DFT results

[HSE06 hybrid DFT] Ti-V-W-Mn compound TiVWMn (F-43m, #216), (110)-oriented surface, 8.5 Å thick film: theoretical bandgap energy = 0.00 eV